Relaxed structures from a DFT study of Mn on Ag's site at the 1/2⟨110⟩ edge dislocation in Ag (Fm-3m)

They can include metastable forms and reference structures, such as a clean host or a free molecule. Learned potentials proposed many of the starting structures, and made any amorphous part.

The defect in the dipole's cell (Ag743Mn, net moment 4.2 μB), relaxed in PBEsol with the first 500 atoms held:
744
Lattice="44.7243 0 0 0.0742 28.0606 2.4825 0 0 9.93" pbc="T T T"
Ag 2.851 1.278 0.74
Ag 5.831 1.37 0.713
Ag 8.823 1.406 0.7
Ag 11.834 1.407 0.698
Ag 14.84 1.382 0.706
Ag 21.371 8.113 0.733
Ag 38.652 0.923 0.821
Ag 41.619 1.02 0.801
Ag 44.594 1.149 0.772
Ag 2.205 8.219 0.763
Ag 18.615 8.267 0.823
Ag 4.942 8.344 0.886
Ag 15.89 8.344 0.969
Ag 7.666 8.354 1.034
Ag 10.408 8.318 1.119
Ag 13.159 8.323 1.093
Ag 7.291 3.689 1.427
Ag 10.323 3.689 1.405
Ag 13.361 3.683 1.412
Ag 16.388 3.652 1.448
Ag 1.283 3.509 1.516
Ag 19.396 3.549 1.497
Ag 4.277 3.631 1.471
Ag 28.517 10.221 1.529
Ag 31.339 10.193 1.513
Ag 34.165 10.188 1.512
Ag 36.99 10.206 1.524
Ag 39.812 10.262 1.542
Ag 34.188 3.17 1.587
Ag 37.128 3.201 1.586
Ag 40.073 3.27 1.574
Ag 43.03 3.377 1.551
Ag 25.702 10.288 1.553
Ag 22.903 10.407 1.585
Ag 42.62 10.367 1.566
Ag 0.684 10.513 1.605
Ag 20.121 10.562 1.635
Ag 39.712 17.345 1.584
Ag 3.462 10.659 1.667
Ag 6.243 10.733 1.748
Ag 17.342 10.686 1.708
Ag 42.49 17.479 1.653
Ag 0.55 17.631 1.697
Ag 3.353 17.748 1.724
Ag 6.171 17.817 1.743
Ag 14.646 17.824 1.748
Ag 9.02 10.729 1.817
Ag 11.79 10.718 1.832
Ag 14.562 10.723 1.789
Ag 8.997 17.844 1.758
Ag 11.822 17.844 1.761
Ag 8.808 5.973 2.09
Ag 11.844 5.965 2.076
Ag 14.892 5.957 2.115
Ag 17.975 5.896 2.209
Ag 5.738 5.956 2.161
Ag 41.464 5.625 2.344
Ag 23.972 5.651 2.331
Ag 44.409 5.737 2.311
Ag 21.005 5.773 2.288
Ag 2.676 5.865 2.253
Ag 38.246 19.675 2.345
Ag 29.819 5.511 2.363
Ag 32.726 5.492 2.366
Ag 35.631 5.503 2.367
Ag 38.542 5.545 2.361
Ag 26.904 5.562 2.354
Ag 35.565 12.558 2.35
Ag 38.371 12.588 2.378
Ag 41.173 12.672 2.41
Ag 43.964 12.809 2.443
Ag 7.437 27.154 2.445
Ag 10.408 27.176 2.444
Ag 13.383 27.163 2.445
Ag 2.026 12.96 2.481
Ag 18.78 12.996 2.5
Ag 4.818 13.067 2.527
Ag 40.976 19.775 2.482
Ag 40.269 26.726 2.541
Ag 43.249 26.849 2.509
Ag 1.503 26.981 2.479
Ag 4.472 27.089 2.455
Ag 7.614 13.105 2.576
Ag 10.404 13.104 2.605
Ag 13.193 13.098 2.594
Ag 15.985 13.076 2.55
Ag 43.745 19.926 2.555
Ag 1.839 20.052 2.575
Ag 4.688 20.14 2.578
Ag 7.549 20.188 2.581
Ag 10.413 20.203 2.584
Ag 13.275 20.193 2.583
Ag 37.287 26.649 2.564
Ag 1.36 1.215 3.238
Ag 4.34 1.331 3.207
Ag 7.325 1.394 3.187
Ag 10.328 1.41 3.181
Ag 13.339 1.399 3.183
Ag 16.335 1.353 3.197
Ag 31.307 7.837 3.17
Ag 34.17 7.833 3.171
Ag 25.595 7.933 3.179
Ag 28.447 7.867 3.174
Ag 37.033 7.854 3.174
Ag 39.893 7.911 3.177
Ag 22.768 8.042 3.195
Ag 42.737 8.008 3.181
Ag 0.821 8.142 3.21
Ag 36.953 14.933 3.188
Ag 39.749 14.986 3.238
Ag 37.169 0.891 3.308
Ag 40.134 0.966 3.295
Ag 43.105 1.082 3.269
Ag 19.987 8.192 3.252
Ag 3.578 8.291 3.299
Ag 42.539 15.107 3.282
Ag 0.601 15.26 3.319
Ag 17.251 8.322 3.375
Ag 6.304 8.363 3.445
Ag 3.395 15.386 3.351
Ag 6.198 15.457 3.383
Ag 9.004 15.478 3.409
Ag 11.808 15.476 3.415
Ag 14.612 15.46 3.395
Ag 0.195 22.325 3.434
Ag 3.134 22.431 3.405
Ag 6.052 22.502 3.391
Ag 8.961 22.537 3.387
Ag 11.866 22.54 3.388
Ag 14.774 22.515 3.392
Ag 14.527 8.338 3.522
Ag 41.941 22.197 3.485
Ag 9.034 8.334 3.572
Ag 11.785 8.315 3.603
Ag 38.895 22.092 3.571
Ag 5.781 3.67 3.93
Ag 8.806 3.692 3.894
Ag 11.843 3.686 3.887
Ag 14.876 3.675 3.91
Ag 41.549 3.32 4.047
Ag 44.516 3.442 4.017
Ag 2.778 3.575 3.977
Ag 17.894 3.609 3.955
Ag 27.108 10.249 4.022
Ag 29.928 10.204 4.002
Ag 32.752 10.188 3.993
Ag 35.578 10.193 3.999
Ag 38.402 10.228 4.015
Ag 24.3 10.341 4.05
Ag 41.218 10.309 4.035
Ag 38.321 17.31 4.025
Ag 35.658 3.181 4.069
Ag 38.599 3.23 4.064
Ag 44.016 10.436 4.065
Ag 21.511 10.482 4.09
Ag 2.073 10.59 4.115
Ag 41.101 17.405 4.104
Ag 18.733 10.634 4.151
Ag 4.852 10.708 4.189
Ag 15.952 10.715 4.233
Ag 43.88 17.557 4.16
Ag 1.949 17.695 4.195
Ag 4.76 17.789 4.216
Ag 7.584 17.835 4.234
Ag 10.41 17.846 4.244
Ag 13.234 17.837 4.239
Ag 43.327 24.556 4.23
Ag 1.575 24.684 4.197
Ag 4.529 24.784 4.176
Ag 7.472 24.844 4.168
Ag 10.412 24.866 4.168
Ag 13.353 24.854 4.169
Ag 7.633 10.738 4.27
Ag 10.406 10.721 4.314
Ag 13.175 10.72 4.3
Ag 40.337 24.427 4.273
Ag 16.433 5.937 4.64
Ag 7.278 5.972 4.6
Ag 10.327 5.968 4.559
Ag 13.363 5.963 4.571
Ag 19.499 5.839 4.736
Ag 4.199 5.92 4.693
Ag 28.363 5.532 4.842
Ag 31.273 5.498 4.847
Ag 34.178 5.494 4.849
Ag 37.086 5.52 4.848
Ag 25.441 5.602 4.827
Ag 40.001 5.581 4.837
Ag 22.495 5.708 4.795
Ag 42.932 5.678 4.812
Ag 1.173 5.801 4.769
Ag 34.163 12.555 4.823
Ag 36.968 12.568 4.845
Ag 39.773 12.623 4.877
Ag 42.57 12.736 4.909
Ag 0.633 12.886 4.944
Ag 39.609 19.711 4.902
Ag 2.988 27.04 4.948
Ag 5.954 27.127 4.931
Ag 14.869 27.143 4.93
Ag 8.922 27.17 4.926
Ag 11.896 27.174 4.927
Ag 3.421 13.022 4.986
Ag 17.383 13.045 5.007
Ag 6.216 13.094 5.035
Ag 42.354 19.851 5.01
Ag 38.779 26.68 5.037
Ag 41.759 26.784 5.008
Ag 44.739 26.916 4.976
Ag 9.01 13.107 5.078
Ag 11.798 13.101 5.087
Ag 14.588 13.092 5.058
Ag 0.425 19.994 5.052
Ag 3.261 20.101 5.06
Ag 6.118 20.168 5.062
Ag 8.981 20.199 5.065
Ag 11.844 20.201 5.067
Ag 14.705 20.178 5.064
Ag 44.594 1.149 5.736
Ag 2.851 1.278 5.705
Ag 5.831 1.37 5.678
Ag 8.823 1.406 5.665
Ag 11.834 1.407 5.663
Ag 14.84 1.382 5.671
Ag 29.877 7.848 5.654
Ag 32.739 7.832 5.652
Ag 35.602 7.84 5.655
Ag 27.019 7.895 5.659
Ag 38.464 7.878 5.658
Ag 24.177 7.982 5.667
Ag 41.318 7.954 5.66
Ag 21.371 8.113 5.698
Ag 44.147 8.07 5.673
Ag 2.206 8.219 5.728
Ag 38.352 14.95 5.695
Ag 41.145 15.039 5.744
Ag 38.651 0.923 5.786
Ag 41.619 1.02 5.766
Ag 18.615 8.267 5.788
Ag 43.932 15.184 5.784
Ag 1.997 15.329 5.818
Ag 4.796 15.429 5.849
Ag 4.942 8.344 5.851
Ag 15.89 8.344 5.934
Ag 16.013 15.44 5.86
Ag 7.601 15.472 5.88
Ag 10.407 15.479 5.898
Ag 13.21 15.471 5.89
Ag 43.437 22.262 5.939
Ag 1.668 22.382 5.9
Ag 4.594 22.471 5.879
Ag 7.507 22.523 5.871
Ag 10.414 22.542 5.87
Ag 13.32 22.531 5.872
Ag 7.666 8.354 5.999
Ag 40.428 22.137 6.005
Ag 10.408 8.318 6.084
Ag 13.159 8.323 6.058
Ag 4.277 3.631 6.436
Ag 7.291 3.689 6.392
Ag 10.324 3.689 6.37
Ag 13.361 3.683 6.378
Ag 16.388 3.652 6.413
Ag 40.073 3.27 6.54
Ag 43.03 3.377 6.516
Ag 1.283 3.509 6.481
Ag 19.396 3.549 6.462
Ag 28.517 10.221 6.494
Ag 31.34 10.193 6.478
Ag 34.165 10.188 6.477
Ag 36.99 10.206 6.489
Ag 25.702 10.289 6.518
Ag 39.812 10.262 6.507
Ag 42.62 10.367 6.531
Ag 39.712 17.345 6.549
Ag 34.188 3.17 6.552
Ag 37.128 3.201 6.55
Ag 22.903 10.407 6.55
Ag 0.684 10.512 6.57
Ag 20.121 10.562 6.6
Ag 3.462 10.659 6.632
Ag 42.49 17.479 6.618
Ag 8.942 24.859 6.65
Ag 6.243 10.733 6.713
Ag 17.343 10.687 6.673
Ag 0.55 17.631 6.662
Ag 3.353 17.748 6.689
Ag 6.171 17.817 6.708
Ag 8.997 17.844 6.723
Ag 11.822 17.844 6.725
Ag 14.646 17.824 6.713
Ag 41.834 24.489 6.733
Ag 0.092 24.622 6.695
Ag 3.054 24.738 6.667
Ag 6.001 24.819 6.653
Ag 14.825 24.834 6.654
Ag 11.883 24.864 6.651
Ag 9.02 10.73 6.781
Ag 11.79 10.718 6.797
Ag 14.563 10.723 6.754
Ag 38.835 24.379 6.779
Ag 11.843 5.965 7.041
Ag 5.738 5.956 7.126
Ag 8.807 5.973 7.055
Ag 14.893 5.957 7.08
Ag 2.676 5.865 7.218
Ag 17.974 5.896 7.174
Ag 29.819 5.511 7.328
Ag 32.726 5.492 7.331
Ag 35.631 5.503 7.332
Ag 38.542 5.546 7.326
Ag 26.904 5.562 7.319
Ag 41.464 5.625 7.309
Ag 23.972 5.651 7.296
Ag 44.409 5.737 7.276
Ag 21.005 5.773 7.252
Ag 35.565 12.558 7.314
Ag 38.371 12.589 7.343
Ag 38.246 19.675 7.31
Ag 41.173 12.673 7.375
Ag 43.964 12.809 7.408
Ag 2.026 12.96 7.446
Ag 40.976 19.775 7.447
Ag 1.503 26.981 7.444
Ag 4.472 27.089 7.42
Ag 7.437 27.154 7.41
Ag 10.408 27.176 7.409
Ag 13.383 27.163 7.411
Ag 18.78 12.996 7.465
Ag 4.818 13.067 7.492
Ag 7.614 13.105 7.541
Ag 15.985 13.076 7.515
Ag 43.745 19.926 7.52
Ag 1.839 20.052 7.54
Ag 4.688 20.14 7.543
Ag 7.549 20.188 7.546
Ag 10.413 20.203 7.549
Ag 13.275 20.193 7.548
Ag 37.287 26.649 7.529
Ag 40.269 26.726 7.506
Ag 43.249 26.849 7.474
Ag 10.404 13.104 7.57
Ag 13.192 13.098 7.559
Ag 10.327 1.41 8.146
Ag 13.339 1.398 8.148
Ag 31.307 7.837 8.135
Ag 34.17 7.833 8.136
Ag 25.595 7.933 8.144
Ag 28.447 7.867 8.139
Ag 37.033 7.854 8.139
Ag 39.893 7.911 8.141
Ag 42.737 8.008 8.146
Ag 43.105 1.082 8.234
Ag 1.36 1.215 8.203
Ag 4.34 1.331 8.172
Ag 7.325 1.394 8.152
Ag 16.335 1.353 8.162
Ag 22.768 8.043 8.16
Ag 0.821 8.142 8.175
Ag 19.987 8.192 8.217
Ag 36.954 14.932 8.153
Ag 39.749 14.986 8.203
Ag 42.539 15.107 8.247
Ag 37.169 0.891 8.273
Ag 40.134 0.966 8.26
Ag 3.578 8.291 8.264
Ag 17.251 8.322 8.34
Ag 0.601 15.26 8.284
Ag 3.395 15.386 8.316
Ag 6.198 15.457 8.348
Ag 6.304 8.363 8.41
Ag 9.004 15.478 8.374
Ag 11.808 15.476 8.38
Ag 14.612 15.46 8.36
Ag 41.941 22.198 8.45
Ag 0.196 22.325 8.399
Ag 3.134 22.43 8.37
Ag 6.052 22.502 8.356
Ag 8.961 22.537 8.352
Ag 11.866 22.54 8.353
Ag 14.774 22.515 8.357
Ag 9.034 8.333 8.537
Ag 14.527 8.338 8.487
Ag 38.895 22.092 8.536
Ag 11.785 8.315 8.568
Ag 2.778 3.575 8.942
Ag 17.894 3.609 8.92
Ag 5.782 3.67 8.895
Ag 8.805 3.692 8.86
Ag 11.843 3.686 8.852
Ag 14.877 3.675 8.874
Ag 35.658 3.181 9.034
Ag 38.599 3.23 9.029
Ag 41.55 3.319 9.012
Ag 44.516 3.442 8.982
Ag 27.108 10.249 8.987
Ag 29.928 10.204 8.967
Ag 32.752 10.188 8.958
Ag 35.578 10.193 8.964
Ag 38.402 10.228 8.98
Ag 24.3 10.341 9.015
Ag 41.218 10.309 9
Ag 44.016 10.436 9.03
Ag 38.321 17.309 8.989
Ag 21.51 10.483 9.055
Ag 2.073 10.59 9.08
Ag 18.732 10.634 9.116
Ag 41.101 17.405 9.068
Ag 43.88 17.557 9.124
Ag 4.529 24.783 9.141
Ag 7.472 24.844 9.133
Ag 10.413 24.866 9.133
Ag 13.353 24.854 9.134
Ag 4.852 10.708 9.154
Ag 7.633 10.737 9.235
Ag 15.952 10.715 9.198
Ag 1.949 17.695 9.159
Ag 4.761 17.789 9.18
Ag 7.584 17.835 9.198
Ag 10.41 17.847 9.208
Ag 13.234 17.837 9.203
Ag 40.337 24.427 9.238
Ag 43.327 24.556 9.195
Ag 1.575 24.684 9.162
Ag 10.405 10.721 9.279
Ag 13.175 10.721 9.265
Ag 10.328 5.968 9.524
Ag 13.363 5.963 9.535
Ag 16.434 5.937 9.606
Ag 7.278 5.973 9.566
Ag 1.173 5.801 9.734
Ag 19.5 5.839 9.701
Ag 4.199 5.92 9.658
Ag 28.363 5.532 9.807
Ag 31.273 5.498 9.812
Ag 34.178 5.494 9.814
Ag 37.086 5.52 9.813
Ag 25.441 5.602 9.792
Ag 40.001 5.581 9.802
Ag 22.495 5.708 9.76
Ag 42.932 5.678 9.777
Ag 34.163 12.555 9.788
Ag 36.968 12.568 9.81
Ag 39.773 12.623 9.842
Ag 42.57 12.736 9.874
Ag 0.633 12.886 9.909
Ag 39.609 19.711 9.866
Ag 44.739 26.916 9.94
Ag 2.988 27.04 9.912
Ag 5.954 27.127 9.895
Ag 14.869 27.143 9.894
Ag 8.921 27.17 9.89
Ag 11.896 27.174 9.892
Ag 3.421 13.022 9.951
Ag 17.383 13.045 9.972
Ag 6.216 13.094 10
Ag 9.01 13.106 10.043
Ag 14.588 13.092 10.023
Ag 42.354 19.851 9.974
Ag 0.425 19.994 10.016
Ag 3.261 20.101 10.024
Ag 6.118 20.168 10.026
Ag 8.981 20.199 10.029
Ag 11.844 20.201 10.031
Ag 14.705 20.178 10.028
Ag 38.779 26.68 10.001
Ag 41.759 26.784 9.972
Ag 11.798 13.101 10.052
Ag 29.877 7.848 10.619
Ag 32.739 7.832 10.617
Ag 35.602 7.84 10.62
Ag 27.019 7.895 10.624
Ag 38.464 7.878 10.623
Ag 24.177 7.982 10.632
Ag 41.318 7.954 10.625
Ag 44.147 8.07 10.638
Ag 38.352 14.95 10.66
Ag 41.145 15.039 10.708
Ag 43.932 15.184 10.748
Ag 1.997 15.329 10.782
Ag 4.796 15.429 10.813
Ag 16.014 15.439 10.824
Ag 7.601 15.472 10.844
Ag 4.595 22.471 10.843
Ag 7.507 22.523 10.835
Ag 10.414 22.542 10.834
Ag 13.32 22.531 10.836
Ag 10.406 15.479 10.862
Ag 13.21 15.471 10.854
Ag 43.437 22.262 10.903
Ag 1.668 22.382 10.864
Ag 40.428 22.137 10.969
Ag 3.054 24.739 11.631
Ag 6.002 24.819 11.617
Ag 14.825 24.834 11.618
Ag 8.943 24.859 11.614
Ag 11.883 24.864 11.615
Ag 38.835 24.379 11.743
Ag 41.834 24.489 11.697
Ag 0.092 24.622 11.659
Ag 17.828 1.309 0.728
Ag 26.768 0.944 0.817
Ag 29.736 0.878 0.827
Ag 32.712 0.858 0.827
Ag 35.686 0.87 0.827
Ag 23.796 1.05 0.794
Ag 20.813 1.186 0.761
Ag 22.385 3.412 1.539
Ag 28.304 3.214 1.582
Ag 31.247 3.174 1.585
Ag 25.353 3.294 1.568
Ag 25.834 17.379 1.586
Ag 23.056 17.516 1.652
Ag 20.269 17.664 1.696
Ag 17.465 17.769 1.726
Ag 32.772 19.719 2.148
Ag 30.025 19.701 2.205
Ag 35.52 19.691 2.203
Ag 32.761 12.555 2.338
Ag 27.154 12.613 2.385
Ag 29.957 12.57 2.353
Ag 24.357 12.709 2.421
Ag 27.296 19.729 2.352
Ag 21.568 12.853 2.458
Ag 24.572 19.81 2.481
Ag 25.291 26.751 2.537
Ag 22.308 26.882 2.503
Ag 19.327 27.014 2.47
Ag 16.355 27.111 2.451
Ag 21.803 19.96 2.551
Ag 18.984 20.08 2.573
Ag 16.135 20.155 2.579
Ag 31.275 26.63 2.573
Ag 34.288 26.624 2.571
Ag 28.274 26.663 2.563
Ag 19.321 1.252 3.226
Ag 31.374 14.933 3.153
Ag 34.161 14.929 3.152
Ag 25.788 15.017 3.243
Ag 28.581 14.952 3.191
Ag 28.252 0.905 3.306
Ag 31.224 0.864 3.309
Ag 34.199 0.858 3.31
Ag 25.283 0.991 3.29
Ag 22.304 1.119 3.261
Ag 23 15.148 3.287
Ag 20.212 15.297 3.324
Ag 17.415 15.407 3.359
Ag 20.632 22.357 3.432
Ag 17.693 22.455 3.404
Ag 23.628 22.231 3.486
Mn 26.645 22.115 3.561
Ag 29.713 22.071 3.647
Ag 32.776 22.067 3.678
Ag 35.817 22.06 3.653
Ag 32.771 17.315 3.92
Ag 35.542 17.3 3.948
Ag 23.872 3.349 4.037
Ag 20.892 3.482 4.003
Ag 27.221 17.34 4.026
Ag 30.001 17.31 3.951
Ag 26.83 3.25 4.058
Ag 29.776 3.189 4.066
Ag 32.718 3.168 4.069
Ag 24.445 17.443 4.106
Ag 21.665 17.594 4.159
Ag 18.869 17.723 4.195
Ag 16.057 17.802 4.22
Ag 22.23 24.588 4.225
Ag 19.255 24.715 4.192
Ag 16.299 24.805 4.175
Ag 28.207 24.348 4.309
Ag 31.254 24.345 4.346
Ag 34.296 24.342 4.345
Ag 25.235 24.44 4.265
Ag 37.328 24.351 4.318
Ag 31.398 19.714 4.646
Ag 34.15 19.711 4.644
Ag 31.36 12.56 4.825
Ag 28.663 19.69 4.752
Ag 36.885 19.674 4.751
Ag 28.556 12.585 4.85
Ag 25.754 12.652 4.886
Ag 22.962 12.777 4.922
Ag 25.946 19.766 4.892
Ag 17.841 27.068 4.942
Ag 20.175 12.929 4.96
Ag 23.194 19.884 5.007
Ag 20.4 20.026 5.048
Ag 29.769 26.637 5.05
Ag 26.782 26.701 5.033
Ag 23.8 26.815 5.002
Ag 20.817 26.951 4.968
Ag 17.562 20.123 5.059
Ag 32.78 26.623 5.055
Ag 35.789 26.631 5.052
Ag 32.767 14.932 5.63
Ag 35.557 14.927 5.649
Ag 20.814 1.186 5.726
Ag 17.829 1.309 5.693
Ag 29.979 14.937 5.652
Ag 27.185 14.975 5.699
Ag 24.393 15.075 5.748
Ag 26.768 0.946 5.782
Ag 29.739 0.882 5.792
Ag 32.711 0.856 5.792
Ag 35.685 0.87 5.792
Ag 23.794 1.053 5.76
Ag 21.606 15.224 5.789
Ag 18.814 15.36 5.824
Ag 22.116 22.296 5.933
Ag 19.16 22.411 5.899
Ag 16.233 22.489 5.879
Ag 25.138 22.174 5.989
Ag 28.167 22.084 6.078
Ag 31.252 22.068 6.149
Ag 37.353 22.067 6.101
Ag 34.291 22.064 6.155
Ag 31.386 17.315 6.411
Ag 34.156 17.309 6.409
Ag 28.304 3.214 6.547
Ag 25.353 3.294 6.533
Ag 22.385 3.413 6.505
Ag 28.613 17.312 6.468
Ag 36.931 17.296 6.466
Ag 25.832 17.377 6.549
Ag 31.248 3.175 6.551
Ag 23.056 17.516 6.618
Ag 20.27 17.665 6.661
Ag 17.465 17.769 6.69
Ag 23.723 24.52 6.726
Ag 20.738 24.656 6.689
Ag 17.774 24.765 6.664
Ag 29.732 24.348 6.813
Ag 32.775 24.344 6.831
Ag 35.814 24.342 6.818
Ag 26.721 24.408 6.781
Ag 32.773 19.719 7.112
Ag 30.026 19.701 7.172
Ag 35.52 19.691 7.169
Ag 27.155 12.612 7.35
Ag 29.958 12.568 7.318
Ag 32.761 12.557 7.303
Ag 27.302 19.697 7.31
Ag 24.357 12.708 7.386
Ag 21.568 12.853 7.423
Ag 24.574 19.813 7.441
Ag 19.327 27.014 7.436
Ag 16.355 27.111 7.416
Ag 21.804 19.961 7.516
Ag 18.984 20.08 7.538
Ag 16.135 20.155 7.544
Ag 31.272 26.627 7.535
Ag 34.286 26.623 7.537
Ag 28.276 26.666 7.529
Ag 25.29 26.755 7.504
Ag 22.308 26.883 7.466
Ag 31.373 14.935 8.119
Ag 34.162 14.929 8.117
Ag 22.305 1.118 8.226
Ag 19.321 1.252 8.191
Ag 28.582 14.948 8.157
Ag 25.788 15.013 8.208
Ag 28.252 0.905 8.271
Ag 31.225 0.865 8.275
Ag 34.199 0.859 8.275
Ag 25.283 0.992 8.255
Ag 22.999 15.146 8.252
Ag 20.212 15.298 8.289
Ag 17.415 15.407 8.324
Ag 23.613 22.231 8.448
Ag 20.635 22.358 8.397
Ag 17.694 22.455 8.369
Ag 26.657 22.116 8.534
Ag 29.729 22.072 8.614
Ag 32.772 22.068 8.642
Ag 35.817 22.06 8.618
Ag 29.999 17.313 8.917
Ag 32.771 17.316 8.885
Ag 35.542 17.3 8.913
Ag 26.83 3.249 9.024
Ag 29.776 3.189 9.032
Ag 32.718 3.168 9.034
Ag 23.872 3.349 9.003
Ag 20.892 3.481 8.967
Ag 27.223 17.334 8.991
Ag 24.444 17.44 9.068
Ag 21.664 17.594 9.124
Ag 16.298 24.804 9.14
Ag 18.869 17.723 9.159
Ag 16.057 17.801 9.185
Ag 25.221 24.455 9.238
Ag 22.229 24.589 9.189
Ag 19.254 24.715 9.157
Ag 31.255 24.347 9.308
Ag 34.296 24.342 9.31
Ag 28.227 24.369 9.287
Ag 37.328 24.351 9.283
Ag 31.396 19.716 9.61
Ag 34.148 19.711 9.609
Ag 28.659 19.695 9.72
Ag 36.885 19.673 9.716
Ag 28.556 12.585 9.816
Ag 31.36 12.56 9.79
Ag 25.755 12.651 9.852
Ag 22.962 12.776 9.887
Ag 20.175 12.929 9.925
Ag 25.937 19.736 9.865
Ag 20.817 26.951 9.933
Ag 17.84 27.068 9.907
Ag 23.194 19.886 9.97
Ag 20.398 20.025 10.013
Ag 17.562 20.123 10.024
Ag 29.773 26.643 10.017
Ag 32.779 26.623 10.02
Ag 35.79 26.631 10.016
Ag 26.782 26.703 9.999
Ag 23.799 26.816 9.968
Ag 29.979 14.938 10.616
Ag 32.768 14.932 10.595
Ag 35.557 14.927 10.613
Ag 27.185 14.976 10.665
Ag 24.393 15.075 10.713
Ag 21.606 15.223 10.754
Ag 18.815 15.36 10.789
Ag 16.233 22.489 10.844
Ag 22.119 22.295 10.905
Ag 19.161 22.411 10.862
Ag 25.145 22.166 10.982
Ag 28.184 22.091 11.079
Ag 31.257 22.069 11.122
Ag 34.292 22.064 11.118
Ag 37.353 22.066 11.065
Ag 28.611 17.318 11.433
Ag 31.386 17.315 11.376
Ag 34.156 17.309 11.374
Ag 36.931 17.296 11.43
Ag 17.775 24.765 11.629
Ag 23.722 24.518 11.693
Ag 20.74 24.655 11.654
Ag 32.776 24.345 11.797
Ag 35.814 24.342 11.782
Ag 26.721 24.392 11.757
Ag 29.743 24.354 11.782
